r²SCAN run on Ga3 Pt1 Y4 (Pmm2, No. 25) finished: reflectance (450 nm) = 38 %, reflectance (550 nm) = 49 %, reflectance (633 nm) = 53 %, reflectance (650 nm) = 52 %
r2SCAN+rVV10 run on Cl7 Pb3 Rb1 (C2/m, No. 12) finished: distance to the next valence band = 0.04 eV
r2SCAN+rVV10 run on Na3PuSb2Te6 (C2/m) finished: electrons per atom (filled shells, Pu 6d) = 2.1, electrons per atom (filled shells, Pu 5f) = 5.4, band centre from the valence band top (filled shells, Pu 5f) = -0.74 eV, electrons per atom (filled shells, Sb 5s) = 2.0, band centre from the valence band top (filled shells, Sb 5s) = -8.46 eV, electrons per atom (filled shells, Sb 5p) = 2.6
r2SCAN + SOC run on Ca1 Cl6 Mg1 Sn1 (P-31c, No. 163) finished: valence spin splitting = 0.00 meV, valence spin splitting coefficient α = 0.00 eV Å, conduction spin splitting = 0.00 meV, conduction spin splitting coefficient α = 0.00 eV Å
r2SCAN+rVV10 run on Ba1 Cu1 Sb1 Se3 (Pbam, No. 55) finished: nearest neighbours (Cu–Se) = 2.43 Å, nearest neighbours (Sb–Se) = 2.59 Å, nearest neighbours (Ba–Se) = 3.20 Å
r²SCAN run on Rh6 Sc1 Sn4 (P-6m2, No. 187) finished: plasma frequency = 3.04 eV, rms Fermi velocity = 4.06 ×10⁵ m/s, resistivity times mean free path = 23.1 ×10⁻¹⁶ Ω m², lowest plasma frequency = 2.90 eV, highest plasma frequency = 3.30 eV, resistivity times mean free path along best axis = 21.1 ×10⁻¹⁶ Ω m²
r2SCAN+rVV10 run on C₁₈H₂₀N₄O₄ (P1, No. 1) finished: hole mass (along a) = 5.7 m_e
r2SCAN+rVV10 run on C₁₄H₂₈CoN₂O₁₆P₄ (P-1, No. 2) finished: site moments (Co) = 2.61 μB
r²SCAN run on Cu14 Pd1 Zn1 (Amm2, No. 38) finished: resistivity times mean free path along worst axis = 12.6 ×10⁻¹⁶ Ω m²
r²SCAN run on Cu4 Pt1 (I4/m, No. 87) finished: plasma frequency = 6.68 eV, rms Fermi velocity = 8.39 ×10⁵ m/s, resistivity times mean free path = 9.47 ×10⁻¹⁶ Ω m², lowest plasma frequency = 6.54 eV, highest plasma frequency = 6.75 eV, resistivity times mean free path along best axis = 9.23 ×10⁻¹⁶ Ω m²
r²SCAN run on Eu1 In2 Pd1 (Cmcm, No. 63) finished: quadrupole coupling size (Pd) = 127 MHz, highest NQR line (Pd) = 37.0 MHz, field gradient Vzz (In) = 7.68 ×10²¹ V/m², field gradient's asymmetry (In) = 0.41, quadrupole coupling size (In) = 143 MHz, highest NQR line (In) = 23.6 MHz
HSE06 run on Au1 Rb1 S1 (Cmcm, No. 63) finished: computed band gap = 2.88 eV
r²SCAN run on In2 La8 Pt1 (C2/m, No. 12) finished: elastic constant (C44) = 14.1 GPa, elastic constant (C55) = 13.5 GPa, elastic constant (C66) = 17.2 GPa, elastic constant (C15) = -6.0 GPa, elastic constant (C25) = 8.3 GPa, elastic constant (C35) = -0.6 GPa
r²SCAN run on Ga2 O4 Sn1 (Ama2, No. 40) finished: electrons per atom (filled shells, Sn 5p) = 1.1, band centre from the valence band top (filled shells, Sn 5p) = -2.56 eV, electrons per atom (filled shells, O 2p) = 5.0, band centre from the valence band top (filled shells, O 2p) = -3.20 eV
r2SCAN+rVV10 run on C₂₅H₂₄AgN₈O₃P (P1, No. 1) finished: bulk over shear modulus = 2.76, longitudinal sound speed = 3.35 km/s, transverse sound speed = 1.65 km/s, mean sound speed = 1.86 km/s, Debye temperature = 255 K, minimum lattice thermal conductivity = 0.79 W/(m K)
r²SCAN run on Al2 Ni1 V1 (P4/mmm, No. 123) finished: volume = 13.2 Å³/atom
r²SCAN run on Ba3 O9 Sn2 Ti1 (P-3m1, No. 164) finished: hydrostatic bulk modulus = 166 GPa
r²SCAN run on Gd1 La1 O2 Os2 P2 (P4mm, No. 99) finished: states at the Fermi level per eV per atom of its element (La 5d) = 0.066, states at the Fermi level per eV per atom of its element (La 4f) = 0.013, states at the Fermi level per eV per atom of its element (Gd 5d) = 0.071, states at the Fermi level per eV per atom of its element (Gd 4f) = 0.007, states at the Fermi level per eV per atom of its element (Os 5d) = 0.50, states at the Fermi level per eV per atom of its element (P 3p) = 0.10
r2SCAN+rVV10 run on Ag2 Br5 Se1 (Cmcm, No. 63) finished: mean Bader basin volume (Ag) = 20.4 Å³, mean Bader basin volume (Se) = 18.5 Å³, mean Bader basin volume (Br) = 33.0 Å³
r²SCAN run on Au1 F4 Sr1 (I4/mcm, No. 140) finished: sizes of spin moments (with spin-orbit coupling, Au) = 0.56 μB
r²SCAN run on La5 Mg4 Sc1 (P4/mmm, No. 123) finished: mean Bader charge (La) = 0.58 e, mean Bader charge (Sc) = -0.52 e, mean Bader charge (Mg) = -0.59 e
r2SCAN+rVV10 run on S1 Sb4 Y5 (Immm, No. 71) finished: mean Bader basin volume (Y) = 16.6 Å³, mean Bader basin volume (Sb) = 41.0 Å³, mean Bader basin volume (S) = 31.4 Å³
r2SCAN+rVV10 shifted to the HSE06 gap run on Al1 Se3 Y1 (Ama2, No. 40) finished: computed onset above band gap = 0.23 eV, onset of direct absorption at 10 per μm = 3.45 eV, direct absorption at 589 nm = 0.00 per μm, efficiency of an ideal solar cell 0.5 μm thick by direct absorption = 5.2 %
r2SCAN+rVV10 run on germanium phosphide (GeP) (P-3m1, No. 164) finished: states at the Fermi level = 0.18 per eV per atom